formula; system; theory; remark; result
am-InGaZnO4; "O atom (of a hydroxyl; neighbours Ga at 1.83 Å (which has 4 O), Zn at 1.97 Å (4 O); H at 1.003 Å; 1.0 Å from the defect) at interstitial H (charge -1; as a hydroxyl; nearest metals Zn at 2.4 Å, Ga at 2.5 Å, Ga at 2.5 Å, In at 2.7 Å and Zn at 3.2 Å)"; DFT-r2SCAN; "such values missed their lab check; a learned potential made the glass; metals trap two of the electrons, and in HSE06 such forms are almost never as stable as charge +1; includes a lasting rearrangement of the glass"; "nuclear quadrupole coupling constant C_Q of ¹⁷O 5.34 MHz; asymmetry parameter η of the electric field gradient tensor 0.78"
amorphous mixed oxide of indium, gallium and zinc in the atomic proportions 1:3:2; O atom (bonded to 2 Ga and 1 Zn at 1.82 to 1.98 Å), defect-free, quenched sample 4; DFT-r2SCAN; "such values missed their lab check; a learned potential made the glass"; "nuclear quadrupole coupling constant C_Q of ¹⁷O 4.69 MHz; asymmetry parameter η of the electric field gradient tensor 0.45"
gallium zinc oxide (amorphous, 1 Ga per 5 Zn); "O atom (bonded to 4 Zn; 3.45 Å from the defect) at interstitial H (charge -1; as a hydroxyl; nearest metals Zn at 2.5 Å, Zn at 2.6 Å, Zn at 2.7 Å, Zn at 3.0 Å and Zn at 3.0 Å)"; HSE06 on r²SCAN geometries; "such values missed their lab check; a learned potential made the glass; it may ionize in a larger cell; metals trap two of the electrons, and in HSE06 such forms are almost never as stable as charge +1"; nuclear quadrupole coupling constant C_Q of ¹⁷O 2.12 MHz
indium zinc oxide (amorphous, 1 In per 1 Zn); "O atom (bonded to 2 In and 2 Zn; 3.57 Å from the defect) at an O vacancy holding one H (charge +1; as H on metal; the missing O was bonded to 4 In; nearest metals In at 2.1 Å, In at 2.1 Å, In at 2.4 Å, In at 2.5 Å and In at 3.6 Å)"; DFT-r2SCAN; "such values missed their lab check; a learned potential made the glass; the sign means little, as η is near 1"; "nuclear quadrupole coupling constant C_Q of ¹⁷O 3.28 MHz; asymmetry parameter η of the electric field gradient tensor 0.99"
amorphous mixed oxide of indium, gallium and zinc in the atomic proportions 2:1:2; "O atom (bonded to 1 In, 1 Ga and 1 Zn; 1.65 Å from the defect) at interstitial H (charge -1; as a hydroxyl; nearest metals Ga at 2.4 Å, Zn at 2.4 Å, Zn at 2.6 Å, Zn at 2.7 Å and Zn at 2.9 Å)"; DFT-r2SCAN; "such values missed their lab check; a learned potential made the glass; metals trap two of the electrons, and in HSE06 such forms are almost never as stable as charge +1; includes a lasting rearrangement of the glass"; "nuclear quadrupole coupling constant C_Q of ¹⁷O 4.44 MHz; asymmetry parameter η of the electric field gradient tensor 0.28"
indium zinc oxide (amorphous, 1 In per 3 Zn); "O atom (neighbours Zn at 2.02 Å (which has 4 O), Zn at 2.04 Å (4 O), Zn at 2.05 Å (4 O), In at 2.20 Å (5 O); 2.07 Å from the defect) at an O vacancy (charge +2; the missing O was bonded to 1 In and 3 Zn; nearest metals Zn at 1.9 Å, In at 2.6 Å, Zn at 2.7 Å, Zn at 2.7 Å and Zn at 3.1 Å)"; DFT-r2SCAN; "such values missed their lab check; a learned potential made the glass"; "nuclear quadrupole coupling constant C_Q of ¹⁷O -2.91 MHz; asymmetry parameter η of the electric field gradient tensor 0.43"
amorphous In-Zn oxide (In:Zn = 5:1); "O atom (bonded to 3 In; 2.97 Å from the defect) at interstitial H (charge -1; as H on metal; nearest metals In at 1.9 Å, In at 2.0 Å, In at 2.7 Å, In at 2.9 Å and In at 3.4 Å)"; DFT-r2SCAN; "such values missed their lab check; a learned potential made the glass; usually not the lowest form at this charge; includes a lasting rearrangement of the glass"; "nuclear quadrupole coupling constant C_Q of ¹⁷O 4.62 MHz; asymmetry parameter η of the electric field gradient tensor 0.26"
amorphous In-Ga oxide (In:Ga = 3:1); "O atom (bonded to 4 In; 2.82 Å from the defect) at interstitial H (charge +1; as a hydroxyl; nearest metals In at 2.5 Å, In at 2.7 Å, In at 2.7 Å, In at 2.9 Å and In at 3.0 Å)"; DFT-r2SCAN; "such values missed their lab check; a learned potential made the glass; includes a lasting rearrangement of the glass"; "nuclear quadrupole coupling constant C_Q of ¹⁷O 2.29 MHz; asymmetry parameter η of the electric field gradient tensor 0.45"
indium zinc oxide (amorphous, 1 In per 5 Zn); "O atom (bonded to 2 In and 2 Zn; 2.43 Å from the defect) at an O vacancy (charge +2; the missing O was bonded to 3 In; nearest metals In at 2.1 Å, In at 2.3 Å, In at 2.9 Å, Zn at 2.9 Å and Zn at 3.1 Å)"; HSE06 on r²SCAN geometries; "such values missed their lab check; a learned potential made the glass; includes a lasting rearrangement of the glass"; nuclear quadrupole coupling constant C_Q of ¹⁷O 4.47 MHz
amorphous mixed oxide of indium, gallium and zinc in the atomic proportions 3:1:1; "O atom (bonded to 2 In, 1 Ga and 1 Zn; 2.53 Å from the defect) at an O vacancy holding two H (charge +2; as one H on metal and a hydroxyl; the missing O was bonded to 1 In and 3 Zn; nearest metals In at 2.0 Å, Zn at 2.1 Å, Zn at 2.3 Å, Zn at 2.8 Å and Zn at 3.1 Å)"; LAK on r²SCAN geometries; "such values missed their lab check; a learned potential made the glass"; nuclear quadrupole coupling constant C_Q of ¹⁷O 2.57 MHz
am-In2O3; "O atom (bonded to 3 In; 2.34 Å from the defect) at interstitial H (charge +1; as a hydroxyl; nearest metals In at 2.5 Å, In at 2.5 Å, In at 2.6 Å, In at 2.7 Å and In at 2.8 Å)"; LAK on r²SCAN geometries; "such values missed their lab check; a learned potential made the glass"; nuclear quadrupole coupling constant C_Q of ¹⁷O 4.49 MHz
amorphous mixed oxide of indium, gallium and zinc in the atomic proportions 2:2:1; O atom (bonded to 1 In and 3 Ga at 1.95 to 2.06 Å), defect-free, quenched sample 5; DFT-r2SCAN; "such values missed their lab check; a learned potential made the glass"; "nuclear quadrupole coupling constant C_Q of ¹⁷O 2.25 MHz; asymmetry parameter η of the electric field gradient tensor 0.45"
amorphous In-Ga-Zn oxide (In:Ga:Zn = 5:1:6); O atom (bonded to 1 In, 1 Ga and 2 Zn at 1.83 to 2.25 Å), defect-free, quenched sample 2; HSE06 on r²SCAN geometries; "such values missed their lab check; a learned potential made the glass"; nuclear quadrupole coupling constant C_Q of ¹⁷O 4.73 MHz
amorphous mixed oxide of indium, gallium and zinc in the atomic proportions 1:1:4; "O atom (bonded to 2 Ga and 1 Zn; 2.72 Å from the defect) at interstitial H (charge -1; as a hydroxyl; nearest metals Zn at 2.4 Å, Zn at 2.5 Å, Ga at 2.5 Å, Ga at 2.8 Å and In at 3.2 Å)"; HSE06 on r²SCAN geometries; "such values missed their lab check; a learned potential made the glass; it may ionize in a larger cell; metals trap two of the electrons, and in HSE06 such forms are almost never as stable as charge +1; includes a lasting rearrangement of the glass"; nuclear quadrupole coupling constant C_Q of ¹⁷O 5.83 MHz
amorphous In-Ga-Zn oxide (In:Ga:Zn = 10:1:1); "O atom (neighbours In at 2.06 Å (which has 5 O), In at 2.08 Å (4 O), In at 2.11 Å (5 O); 2.64 Å from the defect) at interstitial H (charge -1; as H on metal; nearest metals In at 1.9 Å, In at 2.2 Å, In at 2.6 Å, In at 3.2 Å and In at 3.3 Å)"; LAK on r²SCAN geometries; "such values missed their lab check; a learned potential made the glass; usually not the lowest form at this charge"; "nuclear quadrupole coupling constant C_Q of ¹⁷O 5.10 MHz; asymmetry parameter η of the electric field gradient tensor 0.79"
indium gallium oxide (amorphous, 1 In per 5 Ga); "O atom (bonded to 1 In and 2 Ga; 3.98 Å from the defect) at an O vacancy (charge 0; the missing O was bonded to 1 In and 3 Ga; nearest metals Ga at 1.3 Å, In at 2.2 Å, Ga at 2.4 Å, Ga at 3.0 Å and In at 3.5 Å)"; DFT-r2SCAN; "such values missed their lab check; a learned potential made the glass"; "nuclear quadrupole coupling constant C_Q of ¹⁷O 5.43 MHz; asymmetry parameter η of the electric field gradient tensor 0.32"